crystal & case & method & remark & result \\
\hline
W(110) (clean surface) & ordered monolayer of the thiol C11H24S (R-SH → RS* + ½ H2, R = undecyl), areal density 4.04 nm⁻², 2-molecule supercell & r2SCAN+rVV10 on rev-vdW-DF2 geometries & not checked against measurements & monolayer formation energy per molecule from the uncoated substrate and the vapor (negative values favorable) -3.39 eV; work function of the surface without the monolayer 5.02 eV \\
Ta(110) (clean surface) & ordered monolayer of the carboxylic acid C5H10O2 (R-COOH → RCOO* + ½ H2, R = butyl), areal density 3.72 nm⁻², 2-molecule supercell & r2SCAN+rVV10 on rev-vdW-DF2 geometries & not checked against measurements; a carboxylate has bent over, and binds through its carbon too & monolayer formation energy per molecule from the uncoated substrate and the vapor (negative values favorable) -3.41 eV \\
bare Cu(111) & ordered monolayer of the phosphonic acid C6H6F9O3P (R-PO(OH)2 → RPO3H* + ½ H2, R = 1H,1H,2H,2H-perfluorohexyl), 3.64 molecules per nm², 2 per cell & optB88-vdW on rev-vdW-DF2 geometries & not checked against measurements & monolayer formation energy per molecule from the uncoated substrate and the vapor (negative values favorable) -2.04 eV \\
Co(0001) (clean surface) & ordered monolayer of the alkyne C6H10 (R-C≡CH → RCC* + ½ H2, R = butyl), areal density 3.81 nm⁻², 1-molecule supercell & optB88-vdW on rev-vdW-DF2 geometries & not checked against measurements & monolayer formation energy per molecule from the uncoated substrate and the vapor (negative values favorable) -2.24 eV \\
Au(111) (clean surface) & ordered monolayer of the thiol C11H24S (R-SH → RS* + ½ H2, R = undecyl), areal density 4.58 nm⁻², 1-molecule supercell & BEEF-vdW on rev-vdW-DF2 geometries & not checked against measurements; without the metal adatoms that real thiolates bind; without the herringbone reconstruction & monolayer formation energy per molecule from the uncoated substrate and the vapor (negative values favorable) -0.79 eV \\
bare (100)-oriented TiN surface & ordered monolayer of the carboxylic acid C5H10O2 (R-COOH → RCOO* + ½ H2, R = butyl), areal density 3.74 nm⁻², 1-molecule supercell & optB88-vdW on rev-vdW-DF2 geometries & not checked against measurements & monolayer formation energy per molecule from the uncoated substrate and the vapor (negative values favorable) -2.84 eV \\
β-Si$_3$N$_4$(0001) terminated with 6.0 OH nm⁻² and 6.0 NH nm⁻² & ordered monolayer of the silanetriol C11H26O3Si (O-H* + R-Si(OH)3 → O-Si(OH)2R* + H2O, R = undecyl), areal density 2 nm⁻², 1-molecule supercell & rev-vdW-DF2 & not checked against measurements; the silanes aren't cross-linked & monolayer formation energy per molecule from the uncoated substrate and the vapor (negative values favorable) -1.45 eV; reaction energy per unit area relative to the uncoated surface and gas-phase molecules (negative = favorable) -2.9 eV/nm² \\
bare Mo(110) & ordered monolayer of the alcohol C18H38O (R-OH → RO* + ½ H2, R = octadecyl), 4.77 molecules per nm², 1 per cell & BEEF-vdW on rev-vdW-DF2 geometries & not checked against measurements & monolayer formation energy per molecule from the uncoated substrate and the vapor (negative values favorable) -2.53 eV; work function of the surface without the monolayer 4.79 eV \\
bare rutile SnO2(110) & ordered monolayer of the phosphonic acid C18H39O3P (R-PO(OH)2 → RPO3H* + H*, R = octadecyl, H* on a surface anion), areal density 2.33 nm⁻², 1-molecule supercell & r2SCAN+rVV10 on rev-vdW-DF2 geometries & not checked against measurements; sensitive to the slab's thickness; protons moved, so the layer isn't quite the equation's product & monolayer formation energy per molecule from the uncoated substrate and the vapor (negative values favorable) -5.65 eV \\
Ru(0001) (clean surface) & ordered monolayer of the carboxylic acid C12H24O3 (R-COOH → RCOO* + ½ H2, R = 11-hydroxyundecyl), areal density 5.29 nm⁻², 1-molecule supercell & optB88-vdW on rev-vdW-DF2 geometries & not checked against measurements & monolayer formation energy per molecule from the uncoated substrate and the vapor (negative values favorable) -2.64 eV \\
hydroxylated (0001) surface of α-Al$_2$O$_3$ with a bridging OH coverage of 15.3 per nm² & ordered monolayer of the aminosilane C12H29NSi (O-H* + R-SiMe2(NMe2) → O-SiMe2R* + HNMe2, R = octyl), areal density 2.56 nm⁻², 2-molecule supercell & BEEF-vdW on rev-vdW-DF2 geometries & not checked against measurements & monolayer formation energy per molecule from the uncoated substrate and the vapor (negative values favorable) -0.42 eV \\
pristine m-HfO$_2$($\bar{1}$11) & ordered monolayer of the alcohol C18H38O (R-OH → RO* + H*, R = octadecyl, H* on a surface anion), areal density 4.58 nm⁻², 2-molecule supercell & optB88-vdW on rev-vdW-DF2 geometries & not checked against measurements; protons moved, so the layer isn't quite the equation's product & monolayer formation energy per molecule from the uncoated substrate and the vapor (negative values favorable) -3.46 eV \\